Calculated properties

According to r²SCAN, Gd2Fe2I (space group P63/mmc) has an interband ε2 (3 eV) of 12 and an interband ε2 (5 eV) of 6.7.
According to r2SCAN+rVV10, Au<sub>2</sub>Ba<sub>2</sub>P (space group C2/m, no. 12) has an interband ε2 (0.5 eV) of 14, an interband ε2 (0.75 eV) of 8.7, an interband ε2 (1 eV) of 9.1, an interband ε2 (1.25 eV) of 8.9, an interband ε2 (1.5 eV) of 11 and an interband ε2 (2 eV) of 12.
According to r²SCAN, Cu<sub>8</sub>MgSc<sub>3</sub> (space group P3m1, no. 156) has an interband ε2 (0.5 eV) of 112, an interband ε2 (0.75 eV) of 62, an interband ε2 (1 eV) of 46, an interband ε2 (1.25 eV) of 27, an interband ε2 (1.5 eV) of 20 and an interband ε2 (2 eV) of 14.
At the r²SCAN level, Zn<sub>6</sub>PdTi (space group P4/mmm, no. 123) shows an interband ε2 (0.5 eV) of 39, an interband ε2 (0.75 eV) of 33, an interband ε2 (1 eV) of 35, an interband ε2 (1.25 eV) of 31, an interband ε2 (1.5 eV) of 24 and an interband ε2 (2 eV) of 24.
According to r²SCAN, Ni<sub>2</sub>ScSi (space group P6<sub>3</sub>/mmc, no. 194) has an interband ε2 (3 eV) of 10 and an interband ε2 (5 eV) of 8.9.
At the r²SCAN level, Hf2Ir3Al (space group P63/mmc) shows an interband ε2 (3 eV) of 17 and an interband ε2 (5 eV) of 9.0.
According to r²SCAN, LiO<sub>8</sub> (space group R-3m, no. 166) has an interband ε2 (0.5 eV) of 14, an interband ε2 (0.75 eV) of 7.7, an interband ε2 (1 eV) of 3.3, an interband ε2 (1.25 eV) of 0.83, an interband ε2 (1.5 eV) of 0.09 and an interband ε2 (2 eV) of 0.01.
At the r²SCAN level, Au<sub>5</sub>Mg<sub>4</sub>Sc (space group P4/mmm, no. 123) shows an interband ε2 (3 eV) of 5.4 and an interband ε2 (5 eV) of 3.2.
According to r²SCAN, Au<sub>2</sub>Pd<sub>2</sub>Hf (space group C2/m, no. 12) has an interband ε2 (3 eV) of 15 and an interband ε2 (5 eV) of 9.1.
At the r²SCAN level, Y2NiSn3 (space group Cm) shows an interband ε2 (3 eV) of 15 and an interband ε2 (5 eV) of 8.7.
At the r²SCAN level, InAuAg<sub>6</sub> (space group P4/mmm, no. 123) shows an interband ε2 (3 eV) of 2.2 and an interband ε2 (5 eV) of 3.6.
At the r²SCAN level, Fe<sub>2</sub>VNb (space group P4/mmm, no. 123) shows an interband ε2 (3 eV) of 20 and an interband ε2 (5 eV) of 9.7.
At the r²SCAN level, InAuAg<sub>2</sub>Ba (space group Imm2, no. 44) shows an interband ε2 (0.5 eV) of 69, an interband ε2 (0.75 eV) of 41, an interband ε2 (1 eV) of 38, an interband ε2 (1.25 eV) of 29, an interband ε2 (1.5 eV) of 21 and an interband ε2 (2 eV) of 9.3.
According to r²SCAN, NiY<sub>2</sub>As<sub>2</sub> (space group P6<sub>3</sub>/mmc, no. 194) has an interband ε2 (3 eV) of 9.9 and an interband ε2 (5 eV) of 9.8.
According to r²SCAN, YHfCu (space group I4/mmm) has an interband ε2 (0.5 eV) of 34, an interband ε2 (0.75 eV) of 39, an interband ε2 (1 eV) of 40, an interband ε2 (1.25 eV) of 36, an interband ε2 (1.5 eV) of 22 and an interband ε2 (2 eV) of 17.
According to r²SCAN, Zr<sub>8</sub>CO<sub>3</sub> (space group C2/m, no. 12) has an interband ε2 (0.5 eV) of 39, an interband ε2 (0.75 eV) of 28, an interband ε2 (1 eV) of 27, an interband ε2 (1.25 eV) of 25, an interband ε2 (1.5 eV) of 22 and an interband ε2 (2 eV) of 17.
At the r²SCAN level, Ga<sub>3</sub>Ni<sub>2</sub>La<sub>3</sub> (space group C2/m, no. 12) shows an interband ε2 (3 eV) of 12 and an interband ε2 (5 eV) of 6.9.
At the r²SCAN level, Al<sub>3</sub>AuRhNiHf<sub>3</sub> (space group P-6, no. 174) shows an interband ε2 (3 eV) of 14 and an interband ε2 (5 eV) of 9.2.
At the r²SCAN level, Cu<sub>2</sub>CaSrSi<sub>2</sub> (space group P-3m1, no. 164) shows an interband ε2 (3 eV) of 3.5 and an interband ε2 (5 eV) of 6.1.
According to r²SCAN, Fe<sub>6</sub>Hf<sub>5</sub>Sc (space group Immm, no. 71) has an interband ε2 (3 eV) of 24 and an interband ε2 (5 eV) of 12.
At the r²SCAN level, BiIn<sub>15</sub> (space group P-6m2, no. 187) shows an interband ε2 (3 eV) of 4.1 and an interband ε2 (5 eV) of 1.1.
At the r²SCAN level, RuCrNb<sub>2</sub> (space group Fm-3m, no. 225) shows an interband ε2 (3 eV) of 26 and an interband ε2 (5 eV) of 19.
According to r²SCAN, Y2Ni3RuGa4 (space group P-4m2) has an interband ε2 (3 eV) of 9.2 and an interband ε2 (5 eV) of 6.0.
According to r²SCAN, InIrSr<sub>2</sub>N (space group P4/mmm, no. 123) has an interband ε2 (0.5 eV) of 47, an interband ε2 (0.75 eV) of 38, an interband ε2 (1 eV) of 31, an interband ε2 (1.25 eV) of 25, an interband ε2 (1.5 eV) of 19 and an interband ε2 (2 eV) of 7.2.